MnAg6Pt2 (Immm), spins ferromagnetic
functional: r2SCAN meta-GGA
magnetic moment: 0.5 μB per atom

URh2Ge2 (P4/nmm)
functional: r2SCAN meta-GGA
remark: not the ground state
magnetic moment: 0.5 μB per atom